| Compound | Space group | Case | Theory | Remark | ⁹¹Zr dipolar hyperfine term T (A∥ = a_iso + 2T) [MHz] |
|---|---|---|---|---|---|
| monoclinic ZrO2 | P21/c | Mg on Zr's site next to Ti on Zr's site, charge -1, spin 1/2, about C1 symmetry, nucleus: Zr with 7 O at 2.06 to 2.26 Å, 2.26 Å from the atom with the most spin | DD-PBE0 on HSE06 geometries | this charge is never the stable one; the isotropic part lacks core polarization | 0.37 |